Computed values

[B(H₃SiO₄)(OH)₂] in water, trigonal planar, singlet, ligand bound by 1 O, protonated at O ×3; ligand, in any protonation state: silicate | B3LYP-D4/C-PCM with 12 explicit outer waters | mean bond length from B to the ligand's O 1.375 Å | mean bond length from B to hydroxide 1.369 Å | number of hydrogen bonds donated to the outer waters 5 | number of hydrogen bonds accepted from the outer waters 5